compound; space group; system; experiment; functional; remark; result
ScAlO3; R32; +1.5% biaxial strain in the (11-20) plane; -; DFT-PBEsol; -; me* 1.66 m₀
1T-HfSe2; P-3m1; -0.5% uniaxial strain along [11-20]; -; PBE+D3(BJ); -; mean transverse strain ε_trans 0.086 %
AgIn2Ni; Pmm2, no. 25; external pressure of 16 GPa; -; DFT-r2SCAN; -; calculated band gap 0.0 eV
PbSiC2; P3m1; -2% biaxial strain in the (0001) plane; -; DFT (LDA); -; "ΔE vs. the undeformed cell 14.38 meV/atom; ⟨σ∥⟩ (tension positive) -8.992 GPa"
InNbO4; P-4m2, no. 115; external pressure of 2 GPa; -; DFT (LDA); -; harmonic average of the effective mass of holes over crystal directions 1.533 m₀
Al2Ga3InSb6; Cm, no. 8; under uniaxial strain of -1.6% in the [100] direction; -; DFT-PBEsol; -; N(E) within ~0.4 eV of EF 0.389 states/eV per atom
half-Heusler LiPZn; -; -2% (001) biaxial strain; -; mBJ; -; harmonic average of the effective mass of holes over crystal directions 0.309 m₀
Ge2TiZr; P-6m2, no. 187; P-6m2 starting geometry; -; DFT (LDA); -; atomic volume 18 Å³ per atom
As3Ga2PSb2; R3m, no. 160; -; -; DFT (LDA); -; formation energy from the elements 0.1 eV/atom
Ge4Se3Sn2Te3; Cm, no. 8; -; -; DFT-PBEsol; -; atomic volume 26 Å³ per atom
Gd2Pt2O7; Fd-3m; -; -; PBE+U; -; maximum spin magnetic moment on a single atom 6.840 μB
HfNiGe2Si2; C2; -; -; DFT-r2SCAN; -; atomic volume 15 Å³ per atom
Li2Se6TaV; R3, no. 146; -; -; DFT-PBEsol; doubtful: the gap is so narrow that the bands may be inverted; me* 0.55 m₀
CdO3Zr; R3c, no. 161; -; -; DFT-PBE; -; atomic volume 13 Å³ per atom
HfSe2SnTe2; C2, no. 5; under uniaxial strain of -1.5% in the [100] direction; -; DFT-r2SCAN; -; atomic volume 36 Å³ per atom
Mo3Pd; Pm-3m, no. 221; -; -; MACE-MPA-0 (machine-learned potential); -; bulk modulus K 237 GPa
RbNiF4; Pmmn; -; -; PBE+U; -; formation energy from the elements -2.4 eV/atom
C3HfNZr3; R3m, no. 160; +2.4% (0001) biaxial strain; -; DFT-r2SCAN; -; atomic volume 13 Å³ per atom
EuGeSb2; P3m1, no. 156; -; -; SevenNet-l3i5 (machine-learned potential); doubtful: it relaxed to a cell whose proportions differ from the given one's by over 8%; bulk modulus K 21 GPa
Si4TiW; F222, no. 22; -; -; DFT-PBE; -; atomic volume 14 Å³ per atom
PtSe4Sn; P2/c, no. 13; -; -; MS2; -; calculated Eg^dir 0.177 eV
Cl2P2PtZr; Pm, no. 6; under uniaxial strain of +1% in the [100] direction; -; rev-vdW-DF2; doubtful: the gap is so narrow that the bands may be crossed or inverted; calculated Eg^dir 0.189 eV
O5Ta2; Cmmm, no. 65; under uniaxial strain of +0.8% in the [100] direction; -; GLLB-SC; -; harmonic average of the effective mass of holes over crystal directions 2.702 m₀
alpha-Sn; Fd-3m; -0.75% biaxial strain in the (001) plane; -; r²SCAN+SOC; -; N(E) within ~0.2 eV of EF 0.039 states/eV per atom
CuPt-ordered AlAs2Ga; -; -1% (0001) biaxial strain; -; DFT-PBE; -; "ΔE vs. the undeformed cell 2.369 meV/atom; ⟨σ∥⟩ (tension positive) -1.553 GPa"
GaN; -; free-standing 2D crystal; -; MS2; -; VBM depth below vacuum 5.5 eV
CSi; P3m1, no. 156; +3% strain along the [0001] axis, no transverse cell relaxation; unstrained CSi (6H, P63mc): hole mass = 1 m_e; DFT-PBEsol; -; "harmonic average of the effective mass of holes over crystal directions 0.599 m₀; ΔE vs. the undeformed cell 15.21 meV/atom; applied uniaxial stress (σ > 0 for tension) 15.34 GPa"
CSi9; Imm2, no. 44; -; -; PET-OMAD-S (machine-learned potential); -; lowest optical-branch frequency at the BZ center (negative for an imaginary mode) 109.0 cm^-1
KLaO6Sn2; P4/mmm, no. 123; external pressure of 7.5 GPa; -; WC; -; calculated Eg^dir 1.920 eV
CuInO2; P4mm, no. 99; -; -; optB88-vdW; doubtful: it includes the strain energy of another functional's geometry; formation energy from the elements -0.9 eV/atom
2H-I2Pb; -; -; electronic permittivity = 6.1 (in the basal plane, infrared reflectivity), refractive index = 2.7; PBE+D3(BJ); -; "lowest optical-branch frequency at the BZ center (negative for an imaginary mode) 61.25 cm^-1; ⟨ε∞⟩ 6.270; isotropically averaged refractive index n(λ → ∞) 2.504"
GeN8Si2Sn3; Pm, no. 6; -; -; HSE06@PBE; -; calculated band gap 2.4 eV